ordered PbZr0.75Ti0.25O3 [#8] | GGA-PBEsol | mean electronic relative permittivity: 6.268 | long-wavelength refractive index (mean over directions): 2.504
Mg2Zn2Se3Te [Cm] | MS1 | mean electron mass: 0.18 m_e